DFT results

formula	space group	theory	v$_{L}$ (polycrystal) [km s⁻¹]	transverse wave speed c$_{T}$ in a polycrystalline solid [km s⁻¹]	Debye characteristic temperature from elastic data [K]
monoclinic ordered Mg$_{0.25}$Cd$_{0.75}$Se$_{0.25}$Te$_{0.5}$S$_{0.25}$	Pm	GGA-PBEsol	3.580	1.684	182.0
Y6Al2O	Fm-3m	SevenNet-l3i5 (machine-learned potential)	4.252	2.067	238.7